DFT results

Formula; Case; Method; Remark; Result
disordered RuO2 on Ru(0001) with an OH density of 3.8 nm⁻² (ruthenium native-oxide model); isopropoxodimethylaluminium adsorbed, 1.57 nm² cell, gas at 10 Pa; transition-state theory on rev-vdW-DF2//r²SCAN+rVV10; "not checked against measurements; a lower, reacted state exists; its electronic state is in doubt; one patch of a glass that a learned potential made; the adsorbed molecule has a nearly broken bond; the reference surface relaxed to a lower form"; log10 of the equilibrium fractional coverage by the intact molecule, ignoring reactions (250 °C) 0.0
amorphous SiO2 with 4.1 OH per nm²; "MoCl5 adsorbed on a full inhibitor layer of octylphosphonic acid (bound by OctPO3H2 + OH* → PC8H18O3* + H2O; 4.1 per nm²), 1.45 nm² cell, gas at 10 Pa"; transition-state theory on HSE06-D3(BJ)//r²SCAN+rVV10; "not checked against measurements; one patch of a glass that a learned potential made; the slab has a lower form; with estimated vibrations"; log10 of the equilibrium fractional coverage by the intact molecule, ignoring reactions (400 °C) -8.7